First-principles data

According to r²SCAN+D4, the (010) surface of InAlTe3 [P21/c] (12.2 Å film) has a calculated smallest direct gap of 1.148 eV.
According to HSE06 hybrid DFT, an In3BAs2Sb2(010) slab [Cm] (8.4 Å thick) has a calculated band gap of 1.25 eV.